First-principles data

Calculations on the elementary step AlCl2* + CuCl* → AlCl3* + Cu* on Al-terminated θ-CuAl2(001) with RPBE//rev-vdW-DF2 yield an activation energy Ea (reference: reactants adsorbed separately) of 0.46 eV.
With optB88-vdW//rev-vdW-DF2, we obtain for the reaction CH3CHO* → CH3CO* + H* on W(110) (remark: not checked against measurements) a reaction energy with each species adsorbed separately of -0.66 eV.
Calculations on a single arsenic atom substituted into the iridium lattice 3.8 Å beneath the (100) face with RPBE on rescaled rev-vdW-DF2 geometries (remark: the same calculation in rev-vdW-DF2 missed its lab check on pure metals; the real surface reconstructs, unlike this one) yield an As-on-Ir defect formation energy E_f (chemical potentials: gas-phase AsH3 − 3/2 H2 for As, elemental solid for Ir) of 1.19 eV.
With ωB97M-V//ωB97X-D3(BJ), we obtain for the dissociation of gas-phase PFCl⁺ into PCl⁺ and F (remark: not checked against measurements) a dissociation energy at 0 K of 5.37 eV.
With DFT (PBEsol), we obtain for B2 AgSc (r²SCAN geometry) a ballistic conductance per unit area across the (001) plane of 0.658 ×10¹⁵ S/m², a ballistic conductance per unit area across the (110) plane of 0.730 ×10¹⁵ S/m² and a ballistic conductance per unit area across the (111) plane of 0.760 ×10¹⁵ S/m².
With HSE06 ΔSCF on r2SCAN+rVV10 geometries, we obtain for a Zr atom (in C4H12N2Zr; bonded to 2 N, and to 3 O of the surface) of the adsorbed product of the step O-H* + O-Zr(NMe2)3* → (O)2Zr(NMe2)2* + HNMe2 (earlier: Zr(NMe2)4 binds at O-H and loses NMe2 as HNMe2) on hydroxylated (0001) surface of α-Al2O3 with a bridging OH density of 15.3 nm⁻² (adsorption density 0.73 nm⁻²) (remark: not checked against measurements; the product may have lower forms; less sure for a transition metal in a compound) a core-level Zr 3d5/2 binding-energy shift (relative to Zr bonded to 4 N in gaseous Zr(NMe2)4) of -0.30 eV.
With HSE06 on r2SCAN geometries, we obtain for an H atom (of a hydroxyl; nearest O at 0.968 and 2.24 Å; its O has Zn at 2.05 Å (which has 4 O), In at 2.16 Å (6 O), In at 2.57 Å (6 O)) at interstitial H (charge +1; as a hydroxyl; nearest metals Zn at 2.4 Å, In at 2.6 Å, In at 2.7 Å, Ga at 2.9 Å and In at 3.4 Å) in low-density a-InGaZnO4 (ρ = 5.53 g/cm³) (remark: such values missed their lab check, which had only other elements; a learned potential made the glass; includes a lasting rearrangement of the glass) a nuclear quadrupole coupling constant C_Q of ²H of 0.299 MHz and a quadrupolar asymmetry parameter ηQ of 0.01.
Calculations on the electron-attachment-induced cleavage of vapor-phase FeF2(CO)4 into neutral FeF(CO)4 and the atomic fluorine anion with PBE0-D3(BJ)//ωB97X-D3(BJ) (remark: not checked against measurements; the double hybrid and the other functionals disagree; a ground state's spin is unsure) yield a thermodynamic threshold (T = 0 K) of -0.13 eV.
With r2SCAN meta-GGA, we obtain for an In atom (bonded to 6 O at 2.13 to 2.25 Å) in non-crystalline In-Ga oxide of metal composition In:Ga = 1:1 (defect-free quenched configuration #3) (remark: such values missed their lab check, which had only other elements; a learned potential made the glass) a C_Q (e²qQ/h) of ¹¹⁵In of -98 MHz and a quadrupolar asymmetry parameter ηQ of 0.13.
Calculations on substitutional Ta (Ta_Si) in diamond cubic Si (q = -1, 2 unpaired spins, without phonon-carrier scattering) with PBEsol (partly with r2SCAN force constants) + T-matrix and Boltzmann transport (remark: the same calculation in r2SCAN missed its lab check on dopants that give free carriers; leaves out scattering by the defect's spin or reorientation; from a small supercell, whose images affect the defect strongly) yield a phonon thermal conductivity at 300 K and a defect density of 1 × 10¹⁷ cm⁻³ of 129 W m-1 K-1, a phonon thermal conductivity at 300 K and a defect density of 1 × 10¹⁸ cm⁻³ of 119 W m-1 K-1, a phononic thermal conductivity at 300 K with 1 × 10¹⁹ defects per cubic centimetre of 91.4 W m-1 K-1 and a phonon thermal conductivity at 300 K and a defect density of 1 × 10²⁰ cm⁻³ of 44.2 W m-1 K-1.
Calculations on the etch step (*O)SiF3 + HCl(g) → *OH + SiClF3(g) (HCl breaking the last Si-O back bond; once the site has reacted with 2 HF) on (101) surface of α-cristobalite SiO2 with 4.9 fluorine atoms per square nanometer (periodic slab with a lateral area of 1.63 nm²) with transition-state theory on rev-vdW-DF2//r2SCAN+rVV10 (remark: r2SCAN+rVV10 missed its lab check on barriers) yield a log10 of the forward rate per vacant site (s⁻¹) from the gas at a reactant partial pressure of 1 Torr and 25 °C of -16.7, a log10 of the forward rate per vacant site (s⁻¹) from the gas at a reactant partial pressure of 1 Torr and 250 °C of -8.8, a log10 of the forward rate per vacant site (s⁻¹) from the gas at a reactant partial pressure of 1 Torr and 600 °C of -4.5, a log10 of the elementary-step rate constant in s⁻¹ from the adsorbed state at T = 25 °C of -11.0 and a log10 of the elementary-step rate constant in s⁻¹ from the adsorbed state at T = 250 °C of -1.6.
With r2SCAN+rVV10, we obtain for one Nb atom on free-standing pristine monolayer h-BN (at the transition state for passing through) a d⊥ from the sheet mid-plane of 0.73 angstrom, a QTAIM charge of Nb of 1.60 e, a Hirshfeld moment on Nb of 1.00 μB, a net spin magnetization of 1 μB, a shortest Nb-N distance of 1.97 angstrom and a shortest Nb-B distance of 2.22 angstrom.